Calculated properties

4H-SiC (P63mc), Cu on C's site, 4H polytype, quasi-cubic (k) C site, charge +3, Cu relaxed off the site, no free-carrier scattering, 1e20 defects/cm³, averaged over directions | HSE06 (partly with r2SCAN force constants) + T-matrix and Boltzmann transport (remark: the same calculation in r2SCAN missed its lab check on dopants that give free carriers; the defect's scattering is probably a little low; may not be converged in the phonon mesh; from a small supercell, whose images affect the defect strongly) | k_L (T = 200 K): 213 W/m·K | k_L (T = 400 K): 114 W/m·K | k_L (T = 600 K): 83.9 W/m·K
cubic C (Fd-3m), interstitial arsenic (As_i), defect conc. 1E20/cm3, q = +1, 2 unpaired e⁻, excl. free-carrier scattering | HSE06 (partly with r2SCAN force constants) + T-matrix and Boltzmann transport (remark: the same calculation in r2SCAN missed its lab check on dopants that give free carriers; leaves out scattering by the defect's spin or reorientation; from a small supercell, whose images affect the defect strongly) | k_L (T = 200 K): 645 W/m·K | k_L (T = 400 K): 377 W/m·K | k_L (T = 600 K): 353 W/m·K